Computed values

formula; system; method; remark; result
a-In–Ga–Zn–O with cation ratio In:Ga:Zn = 3:1:2; "O atom (bonded to 1 In, 1 Ga and 1 Zn; 2.88 Å from the defect) at an O vacancy (charge +2; the missing O was bonded to 1 In, 1 Ga and 2 Zn; nearest metals Zn at 2.3 Å, In at 2.7 Å, Zn at 2.7 Å, Ga at 2.9 Å and Ga at 3.3 Å)"; LAK on r2SCAN geometries; "such values missed their lab check; a learned potential made the glass"; C_Q(¹⁷O) 3.27 MHz
amorphous indium-gallium oxide (3:1 In:Ga); O atom (bonded to 3 In at 2.05 to 2.18 Å), defect-free quenched configuration #1; LAK on r2SCAN geometries; "such values missed their lab check; a learned potential made the glass"; C_Q(¹⁷O) 5.52 MHz
a-In–Ga–Zn–O with cation ratio In:Ga:Zn = 1:3:2; "O atom (bonded to 1 Ga and 2 Zn; 3.30 Å from the defect) at interstitial H (charge +1; as a hydroxyl; nearest metals Ga at 2.4 Å, In at 2.7 Å, In at 2.7 Å, Ga at 3.0 Å and Zn at 3.3 Å)"; LAK on r2SCAN geometries; "such values missed their lab check; a learned potential made the glass"; C_Q(¹⁷O) 4.97 MHz
a-In–Ga–Zn–O with cation ratio In:Ga:Zn = 2:1:1; "O atom (bonded to 1 In, 1 Ga and 1 Zn; to 1 In, 2 Ga and 1 Zn without the defect; 2.56 Å from the defect) at an O vacancy (charge 0; the missing O was bonded to 1 In, 1 Ga and 1 Zn; nearest metals Zn at 1.5 Å, Ga at 1.7 Å, In at 2.1 Å, Ga at 2.9 Å and Zn at 3.5 Å)"; LAK on r2SCAN geometries; "such values missed their lab check; a learned potential made the glass"; C_Q(¹⁷O) -3.74 MHz
a-In–Ga–Zn–O with cation ratio In:Ga:Zn = 2:2:1; "O atom (bonded to 2 In and 1 Ga; 3.71 Å from the defect) at interstitial H (charge +1; as a hydroxyl; nearest metals Ga at 2.4 Å, In at 2.5 Å, Ga at 2.5 Å, Zn at 2.6 Å and Ga at 2.9 Å)"; LAK on r2SCAN geometries; "such values missed their lab check; a learned potential made the glass"; C_Q(¹⁷O) 4.64 MHz
amorphous InGaZnO4 of low density (4.75 g/cm³); O atom (bonded to 2 Ga and 1 Zn at 1.87 to 1.91 Å), defect-free, quenched sample 5; r2SCAN with semicore states; "such values missed their lab check; a learned potential made the glass"; C_Q(¹⁷O) 5.89 MHz
amorphous In2O3; "O atom (neighbours In at 2.06 Å (which has 6 O), In at 2.09 Å (5 O), In at 2.09 Å (5 O); 2.43 Å from the defect) at an O vacancy holding two H (charge 0; as two H on metals; the missing O was bonded to 4 In; nearest metals In at 1.8 Å, In at 2.4 Å, In at 2.5 Å, In at 3.1 Å and In at 3.7 Å)"; r2SCAN; "such values missed their lab check; a learned potential made the glass; the sign means little, as η is near 1"; "C_Q(¹⁷O) 3.31 MHz; EFG asymmetry parameter η 0.90"
amorphous indium-zinc oxide (1:3 In:Zn); "O atom (of a hydroxyl; neighbours Zn at 1.98 Å (which has 4 O), In at 2.17 Å (5 O), Zn at 2.33 Å (5 O); H at 0.996 Å; 1.0 Å from the defect) at interstitial H (charge +1; as a hydroxyl; nearest metals Zn at 2.5 Å, In at 2.6 Å, Zn at 2.6 Å, Zn at 2.6 Å and Zn at 2.6 Å)"; LAK on r2SCAN geometries; "such values missed their lab check; a learned potential made the glass"; "C_Q(¹⁷O) -4.97 MHz; EFG asymmetry parameter η 0.57"
a-In–Ga–Zn–O with cation ratio In:Ga:Zn = 10:1:1; O atom (bonded to 3 In at 2.03 to 2.14 Å), defect-free quenched configuration #3; LAK on r2SCAN geometries; "such values missed their lab check; a learned potential made the glass"; C_Q(¹⁷O) 3.30 MHz
amorphous indium-gallium oxide (2:1 In:Ga); "O atom (neighbours In at 2.13 Å (which has 6 O), In at 2.16 Å (6 O), In at 2.17 Å (6 O), In at 2.35 Å (6 O); 2.87 Å from the defect) at interstitial H (charge -1; as H on metal; nearest metals In at 1.8 Å, In at 2.2 Å, In at 2.5 Å, In at 3.0 Å and In at 3.2 Å)"; HSE06 on r2SCAN geometries; "such values missed their lab check; a learned potential made the glass; usually not the lowest form at this charge; includes a lasting rearrangement of the glass"; "C_Q(¹⁷O) 2.56 MHz; EFG asymmetry parameter η 0.88"
amorphous gallium-zinc oxide (5:1 Ga:Zn); "O atom (neighbours Ga at 1.86 Å (which has 5 O), Ga at 1.89 Å (5 O), Zn at 1.98 Å (5 O); 3.01 Å from the defect) at interstitial H (charge -1; as H on metal; nearest metals Ga at 1.6 Å, Ga at 2.4 Å, Ga at 2.9 Å, Ga at 3.0 Å and Zn at 3.1 Å)"; r2SCAN; "such values missed their lab check; a learned potential made the glass; usually not the lowest form at this charge"; "C_Q(¹⁷O) -2.90 MHz; EFG asymmetry parameter η 0.69"
a-In–Ga–Zn–O with cation ratio In:Ga:Zn = 3:1:1; "O atom (bonded to 1 In, 1 Ga and 1 Zn; 2.78 Å from the defect) at an O vacancy holding two H (charge 0; as two H on metals; the missing O was bonded to 3 In; nearest metals In at 2.0 Å, In at 2.2 Å, In at 2.5 Å, Zn at 2.6 Å and In at 3.6 Å)"; HSE06 on r2SCAN geometries; "such values missed their lab check; a learned potential made the glass"; C_Q(¹⁷O) 4.93 MHz
a-In–Ga–Zn–O with cation ratio In:Ga:Zn = 1:3:6; "O atom (bonded to 2 Ga and 2 Zn; to 2 Ga and 1 Zn without the defect; 2.48 Å from the defect) at interstitial H (charge -1; as H on metal; nearest metals Ga at 1.7 Å, Zn at 1.8 Å, Ga at 2.2 Å, Ga at 2.6 Å and In at 3.5 Å)"; r2SCAN; "such values missed their lab check; a learned potential made the glass; usually not the lowest form at this charge"; "C_Q(¹⁷O) 2.80 MHz; EFG asymmetry parameter η 0.78"
a-In–Ga–Zn–O with cation ratio In:Ga:Zn = 1:1:2; "O atom (bonded to 2 In, 1 Ga and 1 Zn; to 2 In and 2 Zn without the defect; 3.55 Å from the defect) at interstitial H (charge -1; as a hydroxyl; nearest metals Zn at 2.4 Å, Zn at 2.5 Å, In at 2.7 Å, Zn at 2.8 Å and Zn at 3.3 Å)"; r2SCAN; "such values missed their lab check; a learned potential made the glass; metals trap two of the electrons, and in HSE06 such forms are almost never as stable as charge +1; includes a lasting rearrangement of the glass"; "C_Q(¹⁷O) -0.98 MHz; EFG asymmetry parameter η 0.36"
amorphous gallium-zinc oxide (1:1 Ga:Zn); "O atom (bonded to 2 Ga and 1 Zn; 3.08 Å from the defect) at an O vacancy (charge +2; the missing O was bonded to 2 Ga and 1 Zn; nearest metals Zn at 2.7 Å, Ga at 2.7 Å, Ga at 3.1 Å, Zn at 3.7 Å and Ga at 3.8 Å)"; HSE06 on r2SCAN geometries; "such values missed their lab check; a learned potential made the glass"; C_Q(¹⁷O) 4.56 MHz
amorphous In-Zn oxide (In:Zn = 1:5); "O atom (bonded to 1 In and 2 Zn; 3.96 Å from the defect) at an O vacancy (charge +2; the missing O was bonded to 3 In; nearest metals In at 2.1 Å, In at 2.3 Å, In at 2.9 Å, Zn at 2.9 Å and Zn at 3.1 Å)"; LAK on r2SCAN geometries; "such values missed their lab check; a learned potential made the glass; includes a lasting rearrangement of the glass"; C_Q(¹⁷O) 3.59 MHz
amorphous gallium-zinc oxide (1:5 Ga:Zn); "O atom (bonded to 1 Ga and 2 Zn; 1.59 Å from the defect) at interstitial H (charge -1; as a hydroxyl; nearest metals Zn at 2.2 Å, Ga at 2.3 Å, Zn at 2.5 Å, Zn at 2.6 Å and Zn at 2.7 Å)"; HSE06 on r2SCAN geometries; "such values missed their lab check; a learned potential made the glass; metals trap two of the electrons, and in HSE06 such forms are almost never as stable as charge +1; includes a lasting rearrangement of the glass"; C_Q(¹⁷O) 4.46 MHz
amorphous indium-zinc oxide (2:1 In:Zn); "O atom (of a hydroxyl; neighbours In at 2.22 Å (which has 6 O), In at 2.24 Å (6 O), In at 2.65 Å (6 O); H at 0.974 Å; 0.97 Å from the defect) at interstitial H (charge -1; as a hydroxyl; nearest metals Zn at 2.6 Å, In at 2.7 Å, In at 2.8 Å, Zn at 2.9 Å and In at 3.1 Å)"; HSE06 on r2SCAN geometries; "such values missed their lab check; a learned potential made the glass; it may ionize in a larger cell; metals trap two of the electrons, and in HSE06 such forms are almost never as stable as charge +1"; "C_Q(¹⁷O) -5.72 MHz; EFG asymmetry parameter η 0.05"
a-In–Ga–Zn–O with cation ratio In:Ga:Zn = 5:1:6; O atom (bonded to 2 In, 1 Ga and 1 Zn at 1.87 to 2.30 Å), defect-free quenched configuration #4; r2SCAN with semicore states; "such values missed their lab check; a learned potential made the glass"; C_Q(¹⁷O) -2.68 MHz
amorphous In-Zn oxide (In:Zn = 5:1); "O atom (bonded to 3 In and 1 Zn; 3.74 Å from the defect) at interstitial H (charge -1; as a hydroxyl; nearest metals Zn at 2.1 Å, In at 2.5 Å, In at 2.5 Å, In at 2.6 Å and In at 3.2 Å)"; LAK on r2SCAN geometries; "such values missed their lab check; a learned potential made the glass; it may ionize in a larger cell; metals trap two of the electrons, and in HSE06 such forms are almost never as stable as charge +1"; C_Q(¹⁷O) -2.85 MHz
amorphous Ga2O3; O atom (bonded to 3 Ga at 1.79 to 1.93 Å), defect-free, quenched sample 2; r2SCAN with semicore states; "such values missed their lab check; a learned potential made the glass"; C_Q(¹⁷O) 4.41 MHz
a-In–Ga–Zn–O with cation ratio In:Ga:Zn = 1:1:4; "O atom (bonded to 2 In and 1 Zn; 3.61 Å from the defect) at interstitial H (charge +1; as a hydroxyl; nearest metals Zn at 2.4 Å, Zn at 2.4 Å, Zn at 2.5 Å, Zn at 2.7 Å and Zn at 2.8 Å)"; r2SCAN; "such values missed their lab check; a learned potential made the glass"; "C_Q(¹⁷O) 4.64 MHz; EFG asymmetry parameter η 0.11"
amorphous gallium-zinc oxide (1:2 Ga:Zn); "O atom (bonded to 2 Ga and 1 Zn; 3.05 Å from the defect) at an O vacancy (charge 0; the missing O was bonded to 1 Ga and 3 Zn; nearest metals Zn at 1.5 Å, Ga at 1.7 Å, Zn at 2.0 Å, Zn at 3.1 Å and Zn at 3.2 Å)"; HSE06 on r2SCAN geometries; "such values missed their lab check; a learned potential made the glass"; C_Q(¹⁷O) 4.13 MHz
amorphous indium-zinc oxide (1:1 In:Zn); "O atom (bonded to 2 In and 1 Zn; to 2 In and 2 Zn without the defect; 3.86 Å from the defect) at interstitial H (charge -1; as a hydroxyl; nearest metals Zn at 2.5 Å, Zn at 2.6 Å, Zn at 2.7 Å, In at 2.8 Å and Zn at 3.0 Å)"; LAK on r2SCAN geometries; "such values missed their lab check; a learned potential made the glass; it may ionize in a larger cell; metals trap two of the electrons, and in HSE06 such forms are almost never as stable as charge +1; includes a lasting rearrangement of the glass"; C_Q(¹⁷O) 3.59 MHz
a-In–Ga–Zn–O with cation ratio In:Ga:Zn = 4:2:3; "O atom (bonded to 2 In, 1 Ga and 1 Zn; 3.24 Å from the defect) at an O vacancy holding one H (charge +1; as H on metal; the missing O was bonded to 1 In, 1 Ga and 2 Zn; nearest metals Zn at 1.9 Å, Zn at 2.0 Å, Ga at 2.9 Å, Ga at 3.0 Å and In at 3.7 Å)"; HSE06 on r2SCAN geometries; "such values missed their lab check; a learned potential made the glass; includes a lasting rearrangement of the glass"; C_Q(¹⁷O) -3.34 MHz
amorphous In-Ga oxide (In:Ga = 1:1); O atom (bonded to 2 In and 2 Ga at 1.83 to 2.47 Å), defect-free, quenched sample 1; LAK on r2SCAN geometries; "such values missed their lab check; a learned potential made the glass"; C_Q(¹⁷O) 3.74 MHz
a-In–Ga–Zn–O with cation ratio In:Ga:Zn = 2:1:2; O atom (bonded to 1 In and 2 Zn at 1.86 to 2.13 Å), defect-free quenched configuration #4; HSE06 on r2SCAN geometries; "such values missed their lab check; a learned potential made the glass"; C_Q(¹⁷O) -3.51 MHz